First-principles data

Within r2SCAN+rVV10, ordered NbSe1.5Te0.5 (space group P-6m2) is found to have a formation energy from the elements of -0.86 eV/atom.

Within DFT (PBEsol), HfTaRh2 intermetallic (space group P-1) is found to have a formation energy from the elements of -0.61 eV/atom.

magnesium mercury zinc telluride (Mg2HgZnTe4) (space group Pmm2) was studied in mBEEF, where its formation energy from the elements equals -0.70 eV/atom.

ZrAgGa intermetallic (space group I4mm) was studied in MACE-MPA-0 (machine-learned potential), where its formation energy from the elements equals -0.25 eV/atom.

Within mBEEF, H2O2SSc2Se (space group Pm) (remark: doubtful: it includes the strain energy of another functional's geometry) is found to have a formation energy from the elements of -2.06 eV/atom.

Within PET-OMat-S (machine-learned potential), Ag2Tl intermetallic (space group Cm) is found to have a formation energy from the elements of 0.10 eV/atom.

FH3K2Mg (space group Immm) was studied in BLYP (remark: doubtful: it includes the strain energy of another functional's geometry), where its formation energy from the elements equals -1.05 eV/atom.

Ag2ZnSiTe4 (space group I-42m) was studied in DFT (PBEsol), where its formation energy from the elements equals -0.10 eV/atom.

Within DFT (r2SCAN), Au2CsRbSe4Te2 (space group C2) is found to have a formation energy from the elements of -0.56 eV/atom.

Within DFT (PBEsol), InAl4N3As2 (space group R3m) is found to have a formation energy from the elements of -0.47 eV/atom.

Within r2SCAN+rVV10, ordered HgS0.25Se0.75 (space group Pm) is found to have a formation energy from the elements of -0.21 eV/atom.

Ag2CaGeS4 (space group I222) was studied in DFT (PBEsol), where its formation energy from the elements equals -0.71 eV/atom.